Calculated properties

DFT-PBE gives Re3N (space group P-6m2) a density of states within about 0.2 eV of the Fermi energy of 0.441 states/eV per atom and a mean carrier speed at the Fermi energy of 6.033 10⁵ m/s.

optB88-vdW predicts that CoPtSi2 (space group Pmc21) (+2.25% biaxial strain in the (001) plane) has a density of states within about 0.2 eV of the Fermi energy of 0.185 states/eV per atom.

DFT-PBE gives Mn3CoNi4 (space group Cmmm) (+1.6% biaxial strain in the (001) plane) (remark: doubtful) a density of states within about 0.2 eV of the Fermi energy of 0.859 states/eV per atom, a degree of spin polarisation around EF of -38.22 % and a strain-induced change in total energy of 5.428 meV atom⁻¹.

PW91 predicts that As4 Mo3 Nb1 (space group Pm, #6) (-0.5% biaxial strain in the (001) plane) has a density of states within about 0.2 eV of the Fermi energy of 0.581 states/eV per atom.